Simulation summary

Mo3Nb2W in P3m1, #156 by SCAN (remark: doubtful: it includes the strain energy of another functional's geometry) -> energy relative to the composition-weighted average of NbMo2 and NbW2 in their P-3m1 forms -1.032 meV per atom